Relaxed structures from a DFT study of vanadium (V, which isn't a vacancy) on Si's site next to interstitial F in SiC (P63mc); 4H polytype, on the quasi-cubic site of Si

They can include metastable forms, forms that only their symmetry keeps from distorting, and reference structures, such as a clean host or a free molecule. Many lattices were held, and may come from another functional. Learned potentials proposed many of the starting structures, and made any amorphous part.

A supercell with the defect (80 C, 1 F, 79 Si and 1 V atoms, charge +1, net moment 1 μB), relaxed in HSE06:
161
Lattice="-6.1558 10.6622 0 7.6948 -2.6655 -10.0772 -12.3116 -5.3311 0" pbc="T T T"
Si -1.534 -2.657 -10.073
Si -3.076 -0.002 -10.072
Si 0.005 0.003 -10.075
Si -4.608 2.665 -10.075
Si -1.539 2.658 -10.075
F -10.739 2.415 -9.185
C -6.147 -5.337 -8.195
C -3.078 -5.34 -8.193
C -7.694 -2.661 -8.19
C -4.619 -2.667 -8.194
C -1.536 -2.662 -8.184
C 1.543 -2.663 -8.188
C 4.638 -2.666 -8.195
C -9.24 0.025 -8.187
C -6.16 0.005 -8.189
C -3.077 0.001 -8.182
C 0.005 0.003 -8.185
C 3.085 -0.001 -8.186
C -7.708 2.668 -8.18
C -4.615 2.669 -8.187
C -1.534 2.668 -8.185
C 1.541 2.675 -8.184
C -6.155 5.329 -8.188
C -3.073 5.333 -8.197
C 0.013 5.355 -8.194
C -10.767 2.668 -7.771
Si -3.079 -3.553 -7.569
Si 0.002 -3.558 -7.564
Si -6.159 -3.549 -7.561
Si -7.698 -0.886 -7.56
Si -4.622 -0.89 -7.566
Si -1.534 -0.884 -7.559
Si 1.539 -0.885 -7.561
Si 4.624 -0.891 -7.561
Si -6.152 1.781 -7.557
Si -3.079 1.78 -7.562
Si 0.004 1.778 -7.56
Si 3.08 1.781 -7.565
Si -4.614 4.445 -7.56
Si -1.533 4.448 -7.57
Si 1.541 4.455 -7.556
Si -3.074 7.108 -7.571
Si -4.613 -6.15 -7.476
Si -7.692 4.443 -7.549
Si -9.166 1.748 -7.421
Si -0.059 7.078 -7.434
C -7.681 -6.229 -5.669
C -9.231 -3.553 -5.672
C -6.16 -3.561 -5.665
C -3.089 -3.564 -5.68
C -10.771 -0.872 -5.663
C -7.698 -0.891 -5.661
C -4.628 -0.896 -5.676
C -1.536 -0.886 -5.654
C 1.54 -0.887 -5.657
C -6.153 1.779 -5.659
C -3.079 1.778 -5.669
C 0.003 1.776 -5.655
C -7.694 4.44 -5.651
C -4.613 4.444 -5.664
C -1.534 4.451 -5.677
C -6.155 7.104 -5.673
C -3.065 7.105 -5.682
C -12.331 1.765 -5.578
C -9.204 1.765 -5.567
C -10.77 4.452 -5.607
Si -1.551 -2.679 -5.074
Si -3.095 -0.005 -5.072
Si 3.096 -0.003 -5.068
Si -1.541 2.68 -5.072
Si 1.547 2.683 -5.066
Si -4.603 7.984 -5.075
Si -6.159 -5.327 -5.019
Si -7.694 -2.667 -5.041
Si -4.621 -2.67 -5.048
Si -12.314 -0.011 -5.011
Si -9.225 -0.013 -5.004
Si -6.159 0 -5.042
Si 0.004 0.002 -5.038
Si -13.861 2.668 -5.012
Si -10.768 2.662 -4.989
Si -7.672 2.672 -4.999
Si -4.614 2.669 -5.04
Si -9.224 5.335 -5.018
Si -6.151 5.332 -5.039
Si -3.073 5.333 -5.048
C -9.196 -5.342 -3.192
C -4.621 -2.671 -3.157
C -10.761 -2.629 -3.187
C -6.164 -0.002 -3.151
C -3.115 -0.014 -3.193
C -1.543 2.7 -3.19
C -3.07 5.334 -3.157
C -7.727 7.966 -3.204
C -4.583 7.971 -3.205
C -7.694 -2.668 -3.148
C -12.31 -0.004 -3.132
C -9.23 0 -3.126
C 0.006 -0.007 -3.077
C -13.852 2.669 -3.133
C -10.771 2.664 -3.117
C -7.682 2.672 -3.122
C -4.614 2.667 -3.147
C -12.307 5.33 -3.137
C -9.231 5.325 -3.137
C -6.15 5.332 -3.146
Si -10.648 -4.373 -2.599
Si -1.656 0.954 -2.619
Si -6.155 8.742 -2.618
Si -7.676 -4.442 -2.513
Si -12.306 -1.774 -2.525
Si -9.22 -1.765 -2.509
Si -6.156 -1.778 -2.52
Si -3.083 -1.786 -2.54
Si -13.849 0.89 -2.513
Si -10.769 0.886 -2.502
Si -7.692 0.892 -2.507
Si -4.636 0.889 -2.522
Si -15.388 3.554 -2.528
Si -12.31 3.555 -2.502
Si -9.228 3.553 -2.501
Si -6.147 3.56 -2.505
Si -3.083 3.569 -2.524
Si -10.767 6.217 -2.514
Si -7.697 6.206 -2.516
Si -4.605 6.212 -2.524
V -0.023 0.027 -0.941
C -6.153 8.701 -0.796
C -10.63 -4.364 -0.745
C -1.675 0.966 -0.736
C -12.305 -1.778 -0.632
C -9.225 -1.762 -0.615
C -6.155 -1.778 -0.625
C -13.847 0.891 -0.621
C -10.77 0.889 -0.613
C -7.693 0.893 -0.616
C -4.63 0.884 -0.624
C -15.391 3.558 -0.632
C -12.309 3.555 -0.612
C -9.232 3.55 -0.611
C -6.148 3.558 -0.613
C -3.077 3.566 -0.626
C -13.834 6.215 -0.617
C -10.766 6.217 -0.621
C -7.702 6.207 -0.619
C -4.604 6.213 -0.624
C -9.23 8.882 -0.642
Si -10.763 -2.654 -0.01
Si -7.693 -2.669 0
Si -13.848 -2.642 -0.01
Si -15.385 0.005 0
Si -12.311 0.003 -0.004
Si -6.164 -0.002 -0.001
Si -3.1 -0.014 -0.013
Si -13.851 2.667 -0.002
Si -4.614 2.665 -0.001
Si -15.377 5.327 -0.005
Si -6.152 5.335 0.001
Si -10.774 7.992 -0.009
Si -7.694 7.988 -0.021
Si -4.614 7.996 -0.016
